crystal  case  functional  remark  energy of the final state relative to the neutral dangling bond alone and NH3 in the gas [eV]
Si0.75Ge0.25(110)/SiO2 interface with Si0.75Ge0.25 pseudomorphically strained to Si  Si dangling bond (backed by three Si, a centre of the Pb family) near the interface, 0.9 Å into the Si0.75Ge0.25 from interface 1, total charge 0, reaction: Si• + NH3 → Si-NH2 + H  r2SCAN+rVV10  one path at one site in one model; the bonds that change differ from those named; the released atom ends up bonded, not free; the products have a lower arrangement; not checked against measurements  0.28